DFT results

Compound & Space group & System & Functional & Remark & Result \\
\hline
Co$_3$Cu$_5$ & R$\bar{3}$m & Pd$_\text{Cu}$ (next to 6 Co and 6 Cu), dopant: Pd, 20% & AM05 & - & mean density of states in a window of roughly ±0.4 eV centred on E$_F$ 0.897 states/eV per atom; near-E$_F$ spin polarization -61.58 %; total spin moment per cell 5.327 Bohr magnetons; maximum local spin moment 1.731 Bohr magnetons \\
In$_2$AlAs$_3$ & Cm & Cd$_\text{Al}$, site fraction 1/5 & PBEsol & doubtful & ΔE$_{sub}$ 1.2 eV \\
AuAg$_8$ & I4/mmm & (110) facet, film thickness 6.1 Å & HSE06 & doubtful & WF 4.1 eV \\
SnGe$_5$C$_2$ & Pmm2 & - & GFN1-xTB (tight binding) & - & calculated band gap 0.0 eV \\
CaCuZnAl & R3m & (11$\bar{2}$0) facet, film thickness 6.4 Å & r2SCAN+D3(BJ) & - & mean density of states in a window of roughly ±0.2 eV centred on E$_F$ 0.513 states/eV per atom \\
SrPdAg & Imma & - & AM05 & - & mean density of states in a window of roughly ±0.4 eV centred on E$_F$ 0.331 states/eV per atom \\
Zr$_3$InC & Pm$\bar{3}$m & - & PBEsol & - & mean density of states in a window of roughly ±0.4 eV centred on E$_F$ 0.533 states/eV per atom; Hill shear modulus 82.06 GPa; E$_{VRH}$ 206.8 GPa; C11 282.7 GPa; C12 73.91 GPa; C44 69.80 GPa \\
MgSnC$_2$O$_6$ & R$\bar{3}$ & - & B1WC & - & calculated largest spacing between adjacent energy levels near the Fermi level 4.929 eV; calculated energy gap between occupied and unoccupied states 4.929 eV \\
Cd$_2$SPo & I$\bar{4}$2d & - & r²SCAN & - & formation energy from the elements -0.6 eV per atom \\
AuNi$_5$Te$_8$ & I$\bar{4}$m2 & Zn$_\text{Ni}$ (4-fold site), site fraction 1/10 & r²SCAN & - & a-axis lattice constant 7.730 Å; unit cell dimension c 10.97 Å; average distance from the impurity site to the 4 nearest atoms 2.660 Å; change in average atomic volume 2.393 % \\
Hf$_5$Si$_4$ & P4$_1$2$_1$2 & Ta$_\text{Hf}$ (6-fold site), site fraction 1/20 & r²SCAN & - & mean density of states in a window of roughly ±0.4 eV centred on E$_F$ 0.449 states/eV per atom \\
Al$_2$GeTe & I$\bar{4}$2d & (110) facet, film thickness 6.3 Å & HSE06 & - & E$_{vac}$ − E$_{VBM}$ 5.2 eV \\
Ti$_2$Al & Pnma & (100) facet, film thickness 10.2 Å & PBEsol & - & WF 3.8 eV \\
VWCr$_2$ & P4/mmm & Bi$_\text{W}$, site fraction 1/8 & r2SCAN+rVV10+SOC & - & mean density of states in a window of roughly ±0.4 eV centred on E$_F$ 0.717 states/eV per atom \\
Cu$_3$NiTe$_4$ & P$\bar{4}$3m & Se$_\text{Te}$, site fraction 1/16 & HSE06 & doubtful: the cells may differ in a second way, such as a distortion that only some of them made, so their differences needn't come from the stated change & mean density of states in a window of roughly ±0.4 eV centred on E$_F$ 0.423 states/eV per atom \\
BaYAgS2Se & Cmcm & - & M05 & - & calculated largest spacing between adjacent energy levels near the Fermi level 3.540 eV; calculated energy gap between occupied and unoccupied states 3.540 eV \\